Calculated properties

formula	space group	case	theory	defect's formation energy in mid-gap, under the growth that favours it [eV]	interstitial's formation energy in mid-gap, from its element [eV]
Ag3Sn2Ge3P6	I-43m	interstitial Cu	the study of a defect (r2SCAN, against HSE06's band edges)	1.39	1.06
SiSeS	P2<sub>1</sub>/c	Li interstitial	the study of a defect (r2SCAN+rVV10, against HSE06's band edges, with one trapped carrier's self-interaction removed)	0.53	-1.39